First-principles data

hydroxylated α-Al2O3(0001) with 15.3 bridging OH/nm², after adsorption of 1.5 HF/nm², removal of one surface atom as H2O(g), surface area of 1.37 nm² per cell
functional: RPBE//r2SCAN+rVV10
remark: not checked against measurements; a rebuilt layer, which a real surface needn't reach; an upper bound
removal energy (at the easiest site found, with any ligands taken from the surface): 0.29 eV

a-SiO2 (4.1 OH/nm²), reaction [C4H9O3P]H* + HfCp(NMe2)3 → [C4H9O3P]Hf(C5H5)(NMe2)2* + HNMe2 (HfCp(NMe2)3 = (cyclopentadienyl)tris(dimethylamido)hafnium) at a full inhibitor layer of butylphosphonic acid (bound by BuPO3H2 + OH* → PC4H10O3* + H2O; 3.4 per nm²), less one molecule per cell,, A = 1.45 nm² per cell
functional: ωB97M-V//r2SCAN+rVV10
remark: not checked against measurements; one patch of a glass that a learned potential made; the slab has a lower form
reaction energy (from the separated reactants to the adsorbed products): -2.14 eV
reaction energy (from the separated reactants to the separated products): -1.46 eV

clean Si-Co-Si trilayer-terminated CoSi2(111), surface Si atom (bonded to H, 3 Co and 3 Si; 0.1 Å below the adsorbate-free surface's top heavy atom) beside reacted SiH3(NiPr2) (split into C6H16NSi (on Co and Si) and H (on Co and Si)), surface coverage 0.91 nm⁻²
functional: r2SCAN ΔSCF on r2SCAN+rVV10 geometries
remark: its lab check passed, but had no case like this; other products may be lower
core-level Si 2p3/2 binding energy (from the Fermi level, calibrated to one measured line): 99.10 eV
core-level Si 2p3/2 binding-energy shift (relative to the substrate's own line): -0.29 eV
initial-state part of the Si 2p3/2 shift (relative to the substrate's own line): -0.15 eV
final-state (screening) part of the Si 2p3/2 shift (relative to the substrate's own line): -0.14 eV

wz-Al0.67Sc0.33N with a cation-site Y concentration of 16.7%, (0001)-oriented film at -2% biaxial strain, single Al24Sc16Y8N48 special quasirandom structure
functional: DFT (LDA)
remark: the same calculation in r2SCAN+rVV10 missed its lab check
electromechanical coupling kt²: 22.9 %

the gas-phase dissociative ionization e⁻ + WFCl3 → WFCl2⁺ + Cl + 2 e⁻
functional: CCSD(T)//ωB97X-D3(BJ)
remark: not checked against measurements; a ground state's spin is unsure
thermochemical threshold energy at 0 K: 12.02 eV

an isolated pair of neutral Ru and Xe atoms, lowest electronic state found, relative to the separate atoms
functional: scalar-relativistic MP2
remark: not checked against measurements
interaction energy (1.5 Å apart): 32.58 eV
interaction energy (1.6 Å apart): 21.33 eV
interaction energy (1.8 Å apart): 8.835 eV
interaction energy (2 Å apart): 3.290 eV
interaction energy (2.2 Å apart): 1.140 eV
interaction energy (2.4 Å apart): 0.407 eV

β-ZrF4(100) + 1 ZrF4 unit, reaction Zr* + 4 F* + Zn(C2H5)2(g) → ZrF3(C2H5)(g) + ZnF(C2H5)(g) at the added Zr atom (originally bonded to 6 F), surface area of 1.54 nm² per cell
functional: RPBE//r2SCAN+rVV10
remark: r2SCAN+rVV10 missed its lab check on which materials etch
overall reaction energy per atom removed: 0.93 eV

interstitial H near the interface of Si3N4 on the polar faces of Al0.25Ga0.75N, 1.2 Å into the Al0.25Ga0.75N from interface 1, the metal face, (0001), of Al0.25Ga0.75N against Si3N4, bonded to 1 N at charge +1, bonded to 2 Al + 1 Ga at charge -1, Fermi level at the VBM of Al0.25Ga0.75N, against H2 molecules
functional: DFT-r2SCAN
remark: one site in one model; not checked against measurements
formation energy (charge +1): -0.42 eV

zinc-blende GeSi in F-43m, Y(Si) center, ordered alloy, total magnetic moment 1 μB for q = 0 and 0 μB for q = -1
functional: DFT-HSE06
mass-weighted displacement ΔQ between the charge states (0/-1): 4.01 amu^½ Å
largest displacement of an atom between the charge states (0/-1): 0.33 Å

HfO4Si in I41/amd, V(Si) center, most stable configuration of each charge state
functional: DFT-HSE06
remark: the supercell may bias an open shell's anisotropy; not checked against measurements
slope of the formation energy with tensile biaxial strain in the (001) plane (charge -1, Fermi level at the valence band top): -116 meV/%
slope of the formation energy with tensile strain under uniaxial stress along [100] (charge -1, Fermi level at the valence band top, minimum over orientations): -64 meV/%
slope of the formation energy with tensile strain under uniaxial stress along [100] (charge -1, Fermi level at the valence band top, maximum over orientations): -46 meV/%

clean Si(001)-(2×1) with one Sn atom in the nearest equivalent top-layer site not bonded to the reaction site, reaction SiH3CH3(g) → SiH2CH3* + H* (dissociative adsorption) at the two atoms of one dimer (bare Si and bare Si), A = 2.36 nm² per surface cell
functional: HSE06-D3(BJ)//r2SCAN+rVV10
remark: r2SCAN+rVV10 missed its lab check on barriers
activation barrier (from the adsorbed state): 0.39 eV
transition-state energy (relative to the separated reactants): -0.36 eV
reverse barrier: 2.01 eV

bare a-InGaZnO4 surface, surface Zn atom (bonded to 3 O, and to C of the adsorbate; 1.5 Å below the adsorbate-free surface's top heavy atom) beside intact adsorbed MgCp2, surface coverage 0.86 nm⁻²
functional: r2SCAN on r2SCAN+rVV10 geometries
remark: one small patch, and a learned potential made the glass; partly dissociated, with a bond stretched by over 18%; at best metastable, as a reacted form is lower
Bader charge of Zn (ground state): 1.21 e
Bader charge of Zn (with the core hole, counting its charge): 1.73 e